DFT results

- [TeO(C3H2O4)(OH)4]²⁻ in aqueous solution, octahedral, singlet, ligand bound by 1 carboxyl O; ligand, in any protonation state: malonate: ωB97M-V/SMD//B3LYP-D4 with no outer waters Wiberg bond index between Te and the carboxyl O of the ligand 0.36, Te–oxo Wiberg bond index 0.94, lowest Te–OH Wiberg bond index 0.56, WBI_max(Te–OH) 0.61